Calculated properties

Calculations on the point defect Ni_{Mg} in ordered Mg0.5Zn0.5Se (P-4m2) (an ordered alloy) with HSE yield a nearest-neighbour Ni–Se distance, charge state 0 of 2.43 angstrom, a distance of the Ni atom from the lattice site, charge 0 of 0.12 angstrom, a nearest-neighbour Ni–Se distance, charge state -1 of 2.43 angstrom and a distance of the Ni atom from the lattice site, charge -1 of 0.04 angstrom.